Calculations on orthorhombic GaAl (100) (Aem2, orthorhombic) (9.1 Å slab) with PET-OMat-S (machine-learned potential) yield a surface energy of 0.65 J/m2.
Calculations on tetragonal LiCuO (110) (I4/mmm, tetragonal) (6.0 Å slab) with PET-OMAD-S (machine-learned potential) yield a surface energy of 0.42 J/m2.
With DFT-PBE, we obtain for orthorhombic SnS (010) (Pnma, orthorhombic) (4.0 Å slab) (remark: doubtful: it includes the strain energy of another functional's geometry) a surface energy of 0.28 J/m2.
With PET-MAD-S 1.6 (machine-learned potential), we obtain for rhombohedral ZnGeN2 (11-20) (R3m, rhombohedral) (8.1 Å slab) a surface energy of 1.39 J/m2.
With DFT-PBE, we obtain for the (010) surface of monoclinic HfO2 (P21/c) (5.2 Å film) a surface energy of 2.40 J/m2.
With DFT-PBEsol, we obtain for marcasite CrSb2 (010) (13.5 Å slab) a surface energy of 1.06 J/m2.
With PET-MAD-S 1.6 (machine-learned potential), we obtain for orthorhombic Hg2SeTe (110) (Pmc21, orthorhombic) (11.6 Å slab) a surface energy of 0.16 J/m2.
Calculations on the (11-20) surface of ScAlCTe (R3m) (3.8 Å film) with DFT-PBEsol yield a surface energy of 0.24 J/m2.